compound	space group	case	method	remark	result
Si2H6* → 2 SiH3* on Si-precovered Ru(0001) (11.8 Si/nm²)	-	1.02 nm² cell	r2SCAN+rVV10//rev-vdW-DF2	the same calculation in rev-vdW-DF2 missed its lab check on clean surfaces' barriers; the layer has a lower arrangement that the search missed; a lower path, on which other bonds change too, may exist	activation energy from the adsorbed reactant 0.63 eV; apparent activation energy relative to the gas-phase reactant 0.24 eV
MoF6_ads + AlH2_ads → MoF5_ads + AlH2F_ads over Mo(110)	-	-	harmonic transition-state theory on rev-vdW-DF2	this method missed its lab check on barriers; an adsorbed state has a lower form, perhaps behind a barrier; a lower path, on which other bonds change too, may exist; only an estimate, as no saddle converged	log10 of the forward rate constant in s⁻¹ at 200 °C, per site at unit coverages 9.7; log10 of the forward rate constant in s⁻¹ at 300 °C, per site at unit coverages 10.1; log10 of the forward rate constant in s⁻¹ at 400 °C, per site at unit coverages 10.3
amorphous indium gallium zinc oxide with an atomic ratio of In:Ga:Zn = 3:1:1	-	In atom (bonded to 6 O; 2.84 Å from the defect) at interstitial H (charge -1; as a hydroxyl; nearest metals Zn at 2.3 Å, Zn at 2.5 Å, In at 2.5 Å, In at 2.8 Å and Ga at 3.0 Å)	LAK on r2SCAN geometries	such values missed their lab check, which had only other elements; a learned potential made the glass; metals trap two of the electrons, and in HSE06 such forms are almost never as stable as charge +1; includes a lasting rearrangement of the glass	C_Q (e²qQ/h) of ¹¹⁵In 126 MHz
a-SiO2/ML-MoS2	-	Si atom (bonded to 4 O at 1.61 to 1.63 Å; 7.3 Å into the amorphous SiO2 from the interface) in a stack	HSE06 on HSE06+D3(BJ) geometries	one small model of the interface	ground-state IAO charge of Si 1.84 e
alpha-Al2O3	R-3c	Se on O's site, net spin 0 μB at charge +6 and 1 μB at charge +5	HISS	it has rearranged away from the named sites; an unsure charge correction; one vibration describes it poorly; such barriers missed their lab check, and real ones can be far lower	classical h⁺ capture barrier (CCD curve crossing, q_initial = +5) 0.29 eV; E_b (Marcus), hole capture, q = +5 0.30 eV
cesium copper sulfide CsCu4S3	P4/mmm, no. 123	r2SCAN structure	PBEsol + Boltzmann transport with a constant mean free path	not checked against measurements	three-axis-averaged transverse orbital Δρ/ρ(0) at Bℓ = 100 T nm (ℓ the mean free path) 1.4 %; three-axis-averaged transverse orbital Δρ/ρ(0) at Bℓ = 1000 T nm (ℓ the mean free path) 46 %; three-axis-averaged longitudinal orbital magnetoresistance at Bλ = 100 T·nm 0.41 %; three-axis-averaged longitudinal orbital magnetoresistance at Bλ = 1000 T·nm 6.6 %
amorphous InGaZnO4 (a-InGaZnO4)	-	Ga atom (bonded to 5 O; 3.34 Å from the defect) at an O vacancy holding one H (charge +1; as H on metal; the missing O was bonded to 3 In and 1 Zn; nearest metals In at 2.1 Å, In at 2.3 Å, In at 2.4 Å, Zn at 2.4 Å and Zn at 3.0 Å)	LAK on r2SCAN geometries	such values missed their lab check; a learned potential made the glass	⁷¹Ga quadrupole coupling C_Q (eQV_zz/h) -22.0 MHz
bare W(110)	-	MoOCl4 adsorbed on a full inhibitor layer of pyridine (bound by pyridine → C5H4N* + ½ H2; 4.7 per nm²), less one molecule per cell,, 1.48 nm² cell	optB88-vdW//r2SCAN+rVV10	not checked against measurements; the inhibitors move aside, over an unknown barrier	molecular adsorption energy (negative if bound) -2.32 eV
amorphous In-Ga-Zn oxide (In:Ga:Zn = 1:3:6)	-	Ga atom (bonded to 4 O; 3.85 Å from the defect) at an O vacancy holding two H (charge +2; as one H on metal and a hydroxyl; the missing O was bonded to 1 Ga and 3 Zn; nearest metals Ga at 1.8 Å, Zn at 2.1 Å, Zn at 2.3 Å, Zn at 2.8 Å and Zn at 3.3 Å)	r2SCAN meta-GGA	such values missed their lab check; a learned potential made the glass; the structure isn't a minimum in HSE06	⁷¹Ga quadrupole coupling C_Q (eQV_zz/h) 16.7 MHz; η_Q 0.28
B-Ta2O5	C2/c	Sc on Ta's site	r2SCAN meta-GGA	-	Sc–O nearest-neighbour bond length for charge 0 1.96 Å; off-center displacement of Sc (charge state 0) 0.23 Å; Sc–O nearest-neighbour bond length for charge -1 2.01 Å; off-center displacement of Sc (charge state -1) 0.15 Å
Si-Ge cleavage by aqueous HF/CH3COOH in a Si(GeH3)(OH)2-GeH3 cluster representing SiGe	-	3 further explicit waters, etchant at 1 mol/L, its parts already together, associative path	LC-ωPBE-D3(BJ)/SMD//B3LYP-D4	this method missed its lab check	ΔG_PC relative to isolated reactants (T = 25 °C) -88.4 kJ mol⁻¹
loss of H⁺ from [CoCl2(H2O)4]⁺ to give [CoCl2(OH)(H2O)3] in water	-	-	r2SCAN-D4/SMD//B3LYP-D4 with no outer waters and a literature proton hydration energy	the same calculation in ωB97M-V/SMD missed its lab check; the method's mean absolute error on like measurements is 4.0 log units; a closed shell was kept, though an open one is lower	pKa value at 25 °C 0.5
amorphous indium-zinc oxide (1:3 In:Zn)	-	O atom (bonded to 1 In and 3 Zn; 3.51 Å from the defect) at interstitial H (charge +1; as a hydroxyl; nearest metals Zn at 2.5 Å, Zn at 2.5 Å, Zn at 2.5 Å, Zn at 2.6 Å and Zn at 2.7 Å)	LAK on r2SCAN geometries	such values missed their lab check; a learned potential made the glass; the sign means little, as η is near 1	¹⁷O quadrupole coupling constant (C_Q) 1.55 MHz
methyl-terminated amorphous SiO2 with residual OH (2.8 Si-CH3 and 1.4 OH per nm²), a model of SiOCH	-	reaction O-H* + SiH2I2 → O-SiH2I* + HI, 1.45 nm² cell, gas at 10 Pa	transition-state theory on rev-vdW-DF2//r2SCAN+rVV10	this method missed its lab check on sticking probabilities; one patch of a glass that a learned potential made; the slab may have a lower form	log10(r_net / s⁻¹) per site at 150 °C, competing reactions neglected -6.8; log10(r_net / s⁻¹) per site at 250 °C, competing reactions neglected -5.9; log10(r_net / s⁻¹) per site at 350 °C, competing reactions neglected -5.2; log10(r_net / s⁻¹) per site at 450 °C, competing reactions neglected -4.7
adsorbed Cu monomer on a pseudomorphic Rh double layer on Ir(111)	-	-	RPBE	not checked against measurements; the added element's arrangement is assumed	lowest hopping diffusion barrier 0.101 eV
silver telluride AgTe3	Im-3m, no. 229	r2SCAN structure	PBEsol + Boltzmann transport with a constant relaxation time	the same calculation in r2SCAN missed its lab check on Hall coefficients for a constant mean free path; without dispersion, so weakly bound layers or chains may lie too far apart; the lattice has imaginary phonons at 295 K in one or more functionals	ordinary R_H (295 K, B → 0) -1.67 ×10⁻¹⁰ m³/C
free-standing rutile (P42/mnm) GeO2(101) slab with 7 cation layers	-	bare	r2SCAN+rVV10	not checked against measurements	average bond distance in metal layer 1 counting inward from the surface (mean of top and bottom) 1.808 Å; average bond distance in metal layer 2 counting inward from the surface (mean of top and bottom) 1.884 Å; average bond distance in metal layer 3 counting inward from the surface (mean of top and bottom) 1.888 Å; average bond distance in metal layer 4 counting inward from the surface (mean of top and bottom) 1.887 Å
diamond cubic elemental silicon	Fd-3m, no. 227	point defect Re_i, charge -1, spin 1, about Td symmetry, nucleus: Si with 4 Si at 2.31 to 2.39 Å and 1 Re at 2.46 Å, 2.46 Å from the atom with the most spin, mean of 4 alike	r2SCAN on HSE06 geometries	sensitive to the k-mesh	atomic spin population (Voronoi partitioning) 0.159 electrons
the gas-phase abstraction MoO2Br2 + SiCl3 → MoO2Br + SiBrCl3	-	-	r2SCAN-D4//ωB97X-D3(BJ)	the same calculation in ωB97M-V missed its lab check on activation energies	298 K activation enthalpy for the doublet channel measured from the separated-reactant asymptote -2.9 kJ mol⁻¹
isolated neutral Mo–Xe atom pair	-	lowest electronic state found, head-on collision, by centre-of-mass energy	scalar-relativistic MP2	not checked against measurements; less sure, as one determinant describes the pair poorly	minimum interatomic separation R_min in a collision at 3 eV 2.220 Å
elementary step cyclo[CH(SiCl)CHCHCHCH]* → cyclo[CH(Si)CHCHCHCH]* + Cl* on the Ni/Si-terminated NiSi(111) surface	-	-	harmonic transition-state theory on optB88-vdW//rev-vdW-DF2	the same calculation in rev-vdW-DF2 missed its lab check on barriers	log₁₀ of the forward rate constant k_f (s⁻¹) at 200 °C 8.8; log₁₀ of the forward rate constant k_f (s⁻¹) at 300 °C 9.5; log₁₀ of the forward rate constant k_f (s⁻¹) at 400 °C 10.1; log₁₀(k_−1/s⁻¹), reverse step, per site with θ = 1 for each reacting adsorbate, T = 300 °C 3.5
GaAs(110), with one OH on each top Ga and one H on each top As	-	etch step *Ga + *OH + HF(g) + H2O(g) → *Ga-F + H2O(g) + H2O(g) (HF turning OH into H2O, with H2O as the proton's relay), 1.35 nm² cell	rev-vdW-DF2//r2SCAN+rVV10	not checked against measurements; a better way to the gas may need less; the surface is metastable, as it has a lower form	E_a,overall (largest rise from any state to a later one, incl. desorption) 1.32 eV
one Hf atom on free-standing graphene with a divacancy whose 4 rim atoms are replaced by N and O in turn	-	where it lands	r2SCAN+rVV10	this method missed its lab check	atom–sheet distance, measured from the sheet's mid-plane 0.35 Å
amorphous indium gallium zinc oxide with an atomic ratio of In:Ga:Zn = 3:2:1	-	O atom (bonded to 1 In, 1 Ga and 1 Zn; 3.47 Å from the defect) at an O vacancy holding two H (charge +2; as one H on metal and a hydroxyl; the missing O was bonded to 2 In and 1 Zn; nearest metals In at 1.9 Å, Zn at 2.3 Å, In at 2.6 Å, Ga at 2.9 Å and Ga at 3.3 Å)	LAK on r2SCAN geometries	such values missed their lab check; a learned potential made the glass	¹⁷O quadrupole coupling constant (C_Q) 2.99 MHz
amorphous indium gallium zinc oxide with an atomic ratio of In:Ga:Zn = 1:1:2	-	O atom (neighbours Ga at 1.78 Å (which has 3 O), Zn at 1.96 Å (4 O), Zn at 2.02 Å (4 O); 3.41 Å from the defect) at an O vacancy (charge +2; the missing O was bonded to 1 In, 1 Ga and 2 Zn; nearest metals Zn at 2.4 Å, In at 2.5 Å, Zn at 2.7 Å, Zn at 2.9 Å and Ga at 3.0 Å), 1 eV broadening, energy scale calibrated to ZnO's measured peak	r2SCAN with a full core hole	not checked against measurements; a learned potential made the glass; includes a lasting rearrangement of the glass	O K-edge absorption cross section at the 1st of 3 peaks 0.87 Mb; O K-edge absorption cross section at the 2nd of 3 peaks 0.78 Mb; O K-edge NEXAFS cross section at the 3rd of 3 maxima 0.76 Mb
a-HfO2 (6.7 OH/nm²)	-	reaction C6H13S* + H2O → HexSH + OH* at a full inhibitor layer of hexanethiol (bound by HexSH + OH* → C6H13S* + H2O; 4.2 per nm²), 1.19 nm² cell	r2SCAN+rVV10	one patch of a glass that a learned potential made	Bader charge on the reacting S atom in the transition state -0.40 e; Bader charge on the reacting O atom in the transition state -1.26 e; Bader charge on the reacting H atom in the transition state 0.26 e
surface reaction Ta(NH2)Br5(ads) → Ta(HBr)(NH)Br4(ads) on N-terminated ε-TaN(10-11)	-	-	harmonic transition-state theory on RPBE//rev-vdW-DF2	the barrier may be far too high, as the path may not begin at the reactant's lowest pose	log₁₀ of the forward rate constant k_f (s⁻¹) at 200 °C -4.0; log₁₀ of the forward rate constant k_f (s⁻¹) at 300 °C -1.0; log₁₀ of the forward rate constant k_f (s⁻¹) at 400 °C 1.1; log10 of the reverse rate constant in s⁻¹ at 300 °C 10.9
the reaction CH3C(CH)(CH3)NH2* → CH3C(C)(CH3)NH2* + H* on Ni(111)	-	-	optB88-vdW//rev-vdW-DF2	the same calculation in rev-vdW-DF2 missed its lab check	activation energy from the adsorbed reactant 0.40 eV
N_O in amorphous In-Ga-Zn-O (In:Ga:Zn = 2:2:1)	-	at an O site originally bonded to Ga at 1.89 Å, In at 2.08 Å, In at 2.09 Å, Fermi level at the conduction band minimum, against ½N2 and ½O2	HISS	a learned potential made the glass; not checked against measurements, and a related check on crystals missed; a single hole may be bound too weakly; one site in one model	defect formation energy, q = 0 4.58 eV
amorphous In-Ga-Zn oxide (In:Ga:Zn = 2:1:1)	-	In atom (bonded to 4 O and 1 H; to 5 O without the defect; 2.31 Å from the defect) at an O vacancy holding one H (charge -1; as H on metal; the missing O was bonded to 2 In and 2 Zn; nearest metals Zn at 1.5 Å, Zn at 2.1 Å, In at 2.5 Å, In at 2.5 Å and In at 2.9 Å)	LAK on r2SCAN geometries	such values missed their lab check, which had only other elements; a learned potential made the glass; it may ionize in a larger cell; metals trap two of the electrons, and in HSE06 such forms are almost never as stable as charge +1; includes a lasting rearrangement of the glass	C_Q (e²qQ/h) of ¹¹⁵In -157 MHz
gas-phase dissociation SiH2(NMe2) → SiH(NMe2) + H	-	-	r2SCAN-D4//ωB97X-D3(BJ)	not checked against measurements	bond dissociation energy at 0 K 2.35 eV
HfO2 in the tetragonal P42/nmc structure with In replacing 6.25% of the cations, charge-balanced by vacancies on 1.56% of the O sites	-	clamped to the polar phase's (001) plane at -2% biaxial strain, in its own lowest orientation, one quasi-random Hf30In2O63 cell	HSE06 on r2SCAN+rVV10 geometries	not checked against measurements; the tetragonal cell is distorted, and is tetragonal only on average	computed energy band gap (counting any defect levels) 5.23 eV